Computed values

- clean (110) surface of tungsten, HfCl4 adsorbed on a full inhibitor layer of phenol (bound by phenol → C6H5O* + ½ H2; 2.7 per nm²), 1.48 nm² periodic slab model: r2SCAN+rVV10 minimum interatomic distance between Hf of the adsorbed molecule and O of the inhibitor layer 2.13 Å, height of the precursor's Hf relative to the undisturbed layer's topmost non-H atom 0.6 Å, total Bader charge of the adsorbed molecule -0.11 e